{"formula": "monoclinic ZnAs2(100)/tetragonal NdSF(001)", "xc": "r²SCAN+rVV10", "work per unit area to separate the interface into two free surfaces [J/m2]": 0.503, "shortest interfacial contact distance [angstrom]": 3.25, "dipole-induced potential shift at the interface [eV]": -0.556}